1. amorphous Si2N2O with 1.7 NH2, 3.4 OH and 3.4 NH per nm², etch step (*N)(*O)2Si(NH2) + HF(g) → (*N)(*O)2SiF + NH3(g) (HF replacing NH2), at the Si that starts bonded to O at 1.63, O at 1.64, N at 1.71 and N at 1.72 Å, whose 1.71 Å bond breaks, 1.18 nm² cell: r2SCAN+rVV10 (remark: its edge-sharing tetrahedra may be unusually reactive; one patch of a glass that a learned potential made; one site of one small amorphous model; the surface is metastable, as it has a lower form) slab HOMO energy vs. vacuum after reaction, with any gas-phase product removed -5.93 eV, lowest unoccupied energy level of the slab relative to vacuum after the reaction step and removal of any gaseous product -1.45 eV, change in outward dipole moment per cell after the reaction step and removal of any gaseous product, relative to the surface before the step -0.22 e Å